Calculated properties

[derived from HSE06, and from the study of doping limits (r²SCAN+rVV10, against HSE06's band edges)] K₃SbTe₃ (space group P2₁3, no. 198): energy difference between the n-type and p-type doping limits = 1.98 eV
[derived from HSE06, and from the study of doping limits (r²SCAN, against HSE06's band edges)] monoclinic nickel diphosphide: energy difference between the n-type and p-type doping limits = 3.04 eV
[derived from HSE06, and from the study of doping limits (r²SCAN+rVV10, against HSE06's band edges)] CdHg₂SeS₂ (space group Cmc2₁, no. 36): energy difference between the n-type and p-type doping limits = 1.39 eV
[derived from HSE06, and from the study of doping limits (r²SCAN, against HSE06's band edges)] CdSrK₂Sb₂ (space group Pmc2₁, no. 26): energy difference between the n-type and p-type doping limits = 1.21 eV